Within SevenNet-l3i5 (machine-learned potential), Sr substituting for Ba (6-fold site) in Ba4HfO6 [R-3c] (1 in 16) is found to have an energy of substitution of -0.75 eV.

Zinc incorporated on the selenium sublattice (site 2 of 2) in γ-indium monoselenide (1 in 14) was studied in rVV10 (remark: doubtful), where its energy of substitution equals 2.30 eV.

Within r2SCAN+SOC, Ga substituting for Al (site 1 of 2) in Nb12MoAl3 [Pmmm] (1 in 6) is found to have an energy of substitution of -0.07 eV.

Within DFT-PBEsol, S substituting for Te (site 5 of 6) in Mg3CdZn2Te6 [P1] (1 in 24) is found to have an energy of substitution of -0.88 eV.

Mg substituting for Nb in rock-salt NbC [Fm-3m] (1 in 16) was studied in BEEF-vdW (remark: doubtful), where its energy of substitution equals 2.01 eV.

Lead incorporated on the aluminum sublattice in LaYAl2 [#123] (1 in 16) was studied in N12 (remark: doubtful: it includes the strain energy of another functional's geometry), where its energy of substitution equals 0.10 eV.

Zirconium incorporated on the yttrium sublattice in YScB4 [#191] (1 in 9) was studied in vdW-DF3-opt2, where its energy of substitution equals -1.02 eV.

Within DFT (LDA), carbon incorporated on the nitrogen sublattice (next to 4 Ti and 2 Zr) in ZrTi2MoN2 [#10] (1 in 8) (remark: doubtful: it includes the strain energy of another functional's geometry) is found to have an energy of substitution of 3.17 eV.